{"formula": "amorphous HfO2 with 6.7 OH/nm²", "case": "tetrakis(dimethylamido)hafnium adsorbed on a full inhibitor layer of octylphosphonic acid (bound by OctPO3H2 + OH* → PC8H17O3* + H* + H2O; 5.0 per nm²), less one molecule per cell,, in-plane cell area 1.19 nm², pressure of the gas 10 Pa", "xc": "transition-state theory on r2SCAN+rVV10", "remark": "not checked against measurements; one patch of a glass that a learned potential made; the reference layer relaxed to a lower form; with estimated vibrations", "log10 of the equilibrium fractional coverage by the intact molecule, ignoring reactions (250 °C)": -9.1}
{"formula": "clean ruthenium (10-10) surface", "case": "tetrakis(dimethylamido)hafnium adsorbed, in-plane cell area 0.92 nm², pressure of the gas 10 Pa", "xc": "transition-state theory on r2SCAN+rVV10", "remark": "crowded by its periodic images; its electronic state is in doubt; r2SCAN+rVV10's magnetism here may be an artefact", "log10 of the equilibrium fractional coverage by the intact molecule, ignoring reactions (250 °C)": 0.0}
{"formula": "clean tungsten (110) surface", "case": "dimethylbis(methylcyclopentadienyl)hafnium adsorbed on a full inhibitor layer of bis(dimethylamino)dimethylsilane (bound by SiMe2(NMe2)2 → SiC4H12N* + C2H6N*; 1.3 per nm²), less one molecule per cell,, in-plane cell area 1.48 nm², pressure of the gas 10 Pa", "xc": "transition-state theory on r2SCAN+rVV10", "remark": "not checked against measurements; the inhibitors move aside, over an unknown barrier; with estimated vibrations", "log10 of the equilibrium fractional coverage by the intact molecule, ignoring reactions (250 °C)": 0.0}
{"formula": "α-cristobalite SiO2(101) at a coverage of 4.9 Cl nm⁻²", "case": "tetrakis(ethylmethylamido)hafnium adsorbed, in-plane cell area 1.63 nm², pressure of the gas 10 Pa", "xc": "transition-state theory on HSE06-D3(BJ)//r2SCAN+rVV10", "remark": "not checked against measurements", "log10 of the equilibrium fractional coverage by the intact molecule, ignoring reactions (250 °C)": -8.4}
{"formula": "clean (100)-oriented TiN surface", "case": "tricarbonyl(1,3-cyclohexadiene)ruthenium adsorbed on a full inhibitor layer of aniline (bound by aniline → C6H6N* + ½ H2; 4.5 per nm²), less one molecule per cell,, in-plane cell area 1.78 nm², pressure of the gas 10 Pa", "xc": "transition-state theory on rev-vdW-DF2//r2SCAN+rVV10", "remark": "not checked against measurements; with estimated vibrations", "log10 of the equilibrium fractional coverage by the intact molecule, ignoring reactions (250 °C)": -10.1}
{"formula": "clean copper (111) surface", "case": "bis(cyclopentadienyl)nickel adsorbed on a full inhibitor layer of aniline (bound by aniline → C6H6N* + ½ H2; 5.4 per nm²), less one molecule per cell,, in-plane cell area 1.48 nm², pressure of the gas 10 Pa", "xc": "transition-state theory on rev-vdW-DF2//r2SCAN+rVV10", "remark": "not checked against measurements; with estimated vibrations", "log10 of the equilibrium fractional coverage by the intact molecule, ignoring reactions (250 °C)": -8.6}
{"formula": "amorphous Si3N4 film surface with NH2 and NH site densities of 4.3 and 4.3 nm⁻², respectively", "case": "tricarbonyl(trimethylenemethane)ruthenium adsorbed on a full inhibitor layer of octylphosphonic acid (bound by OctPO3H2 + NH2* → PC8H18O3* + NH3; 4.3 per nm²), less one molecule per cell,, in-plane cell area 1.16 nm², pressure of the gas 10 Pa", "xc": "transition-state theory on HSE06-D3(BJ)//r2SCAN+rVV10", "remark": "not checked against measurements; energies may be too low, as the slab itself rearranged; one patch of a glass that a learned potential made; the reference layer relaxed to a lower form; the slab has a lower form; with estimated vibrations", "log10 of the equilibrium fractional coverage by the intact molecule, ignoring reactions (250 °C)": -8.0}